| crystal | symmetry | theory | specific surface energy [J/m²] |
|---|---|---|---|
| MgMnTe2(100) surface | I-42d | r2SCAN | 0.5 |
| AgZnInTe3(150) surface | C222_1 | r2SCAN+rVV10 | 0.5 |